Hg1 S2 Se2 Zn3 (Pm), ε_[100] = +2%, uniaxial
functional: r2SCAN
energy relative to the unstrained structure: 2.871 meV per atom
uniaxial tensile stress (negative in compression): 2.035 GPa

F6 Pb1 Rb2 Zn1 (Fm$\bar{3}$m), 7.5 GPa
functional: r2SCAN
atomic volume: 15.8 Å^3/atom

Cr3 Hf1 Mo1 Zr1 (R3m)
functional: PET-OMat-S (machine-learned potential)
polycrystalline shear modulus in the Voigt-Reuss-Hill approximation: 62.35 GPa
E$_{Hill}$: 167.2 GPa
highest zone-center phonon frequency of the computed cell: 344.1 cm^-1
ΔH$_{mix}$ relative to HfZrCr$_4$ (F$\bar{4}$3m) and HfZrMo$_4$ (F$\bar{4}$3m): 13.88 meV per atom
ν$_H$: 0.341
longitudinal sound velocity v$_l$ (polycrystalline): 5.313 km/s

Al1 Cu1 Se2 (P4$_2$/m)
functional: HSE06+D3(BJ)
remark: doubtful: it includes the strain energy of another functional's geometry
relative energy E$_{rel}$ (reference: I$\bar{4}$2d structure): 166.8 meV per atom